Computed values

r²SCAN run on hexagonal MgGa₂ (space group P6/mmm, No. 191) finished: net magnetic moment = 0.0 μB/atom
vdW-DF-cx run on hexagonal SrMg₃Ga₂ (space group P6/mmm, No. 191) finished: net magnetic moment = 0.0 μB/atom
HSE run on Cu2CdSiSe3S (space group Cm) finished: net magnetic moment = 0.0 μB/atom
HSE06+D3 run on monoclinic Ga₂Te₃ (space group Cc, No. 9) finished: net magnetic moment = 0.0 μB/atom
r²SCAN run on orthorhombic AgC₃N₄H₂ (space group Pna2₁, No. 33) finished: net magnetic moment = 0.0 μB/atom
r²SCAN+rVV10 run on hexagonal Hf₂CSb (space group P6₃/mmc, No. 194) finished: net magnetic moment = 0.0 μB/atom
r²SCANh run on Ag2O3 (space group Fdd2) finished: net magnetic moment = 0.0 μB/atom
r²SCAN run on orthorhombic BaPd₃Sn (space group Imma, No. 74) finished: net magnetic moment = 0.0 μB/atom
r²SCAN+rVV10 run on orthorhombic Dy₂(CN₂)NBr (space group Cmmm, No. 65) (remark: 4f moments left out) finished: net magnetic moment = 0.0 μB/atom
r²SCAN+rVV10 run on monoclinic Ta₂S₃ (space group P2₁/m, No. 11) finished: net magnetic moment = 0.0 μB/atom
HSE run on orthorhombic Na₂GeO₃ (space group Cmc2₁, No. 36) finished: net magnetic moment = 0.0 μB/atom
r²SCAN run on pyrochlore Ho₂Sn₂O₇ (remark: 4f moments left out) finished: net magnetic moment = 0.0 μB/atom
r²SCAN run on tetragonal Mn₈H₅ (space group P4̄m2, No. 115) finished: net magnetic moment = 0.0 μB/atom
r²SCAN run on tetragonal Ba₂HfO₄ (space group I4/mmm, No. 139) finished: net magnetic moment = 0.0 μB/atom
r²SCAN run on monoclinic Ti₅O (space group C2/m, No. 12) finished: net magnetic moment = 0.0 μB/atom
GGA-PBEsol run on γ-TiAl (space group P4/mmm, No. 123) finished: net magnetic moment = 0.0 μB/atom
r²SCAN+rVV10 run on trigonal DyTiSbO₆ (space group P312, No. 149) (remark: 4f moments left out) finished: net magnetic moment = 0.0 μB/atom
r²SCAN run on orthorhombic TaMo₇ (space group Immm, No. 71) finished: net magnetic moment = 0.0 μB/atom
r²SCAN run on tetragonal Ag₃InGa₂Se₆ (space group I4̄, No. 82) finished: net magnetic moment = 0.0 μB/atom
r²SCAN run on tetragonal LuNi₄P₂ (space group P4₂/mnm, No. 136) finished: net magnetic moment = 0.0 μB/atom
r²SCAN+rVV10 run on double perovskite Sr₂LaBiO₆ finished: net magnetic moment = 0.0 μB/atom
r²SCAN+rVV10 run on orthorhombic RuB₂ (space group Pnma, No. 62) finished: net magnetic moment = 0.0 μB/atom
r²SCAN run on orthorhombic K₂ZnSi₂O₆ (space group C222₁, No. 20) finished: net magnetic moment = 0.0 μB/atom
r²SCAN run on tetragonal Zr₂SiAs₃ (space group P4̄m2, No. 115) finished: net magnetic moment = 0.0 μB/atom